Computed values

Q: What does HSE06 give for O interstitial near the interface between Al2O3 and As-terminated In0.5Ga0.5As(001) (3.1 Å into the In0.5Ga0.5As from interface 1, the upper As-terminated (001) face of In0.5Ga0.5As against Al2O3, bonded to 1 As + 1 Ga at charge 0, bonded to 1 Al + 1 Ga at charge -2) (remark: one site in one model; its depth differs with its charge; this method missed its lab check)?
A: The isotropic hyperfine coupling constant A_iso of the 75As nucleus with the most spin density, charge state -1 is 126.4 MHz.